Computed values

Task: estimate the DFT-r2SCAN result for K5In3F14 [P4/mnc].
Answer: density-of-states mass of conduction electrons 0.65 m_e, CB effective density of states at 300 K 1.3e+19 per cm³, CB1–CB2 separation 0.55 eV, hole eff. mass 13 m_e, effective hole mass for density of states calculations 15 m_e and VB effective density of states at 300 K 1.5e+21 per cm³

Task: estimate the DFT-r2SCAN result for monoclinic VYNaO4F [C2/m].
Answer: density-of-states mass of conduction electrons 1.9 m_e, CB effective density of states at 300 K 6.6e+19 per cm³, CB1–CB2 separation 0.32 eV, hole eff. mass 9.0 m_e, effective hole mass for density of states calculations 21 m_e and VB effective density of states at 300 K 2.4e+21 per cm³

Q: What does r2SCAN+rVV10 give for orthorhombic PaBa2KSe5 [Immm]?
A: The density-of-states mass of conduction electrons is 9.0 m_e, the CB effective density of states at 300 K is 6.7e+20 per cm³, the CB1–CB2 separation is 0.00 eV, the hole eff. mass is 1.1 m_e, the effective hole mass for density of states calculations is 2.6 m_e and the VB effective density of states at 300 K is 1.1e+20 per cm³.

Task: estimate the r2SCAN+rVV10 result for Rb3HTe [Pm-3m].
Answer: density-of-states mass of conduction electrons 0.91 m_e, CB effective density of states at 300 K 2.2e+19 per cm³, CB1–CB2 separation 0.00 eV, hole eff. mass 1.4 m_e, effective hole mass for density of states calculations 3.0 m_e and VB effective density of states at 300 K 1.3e+20 per cm³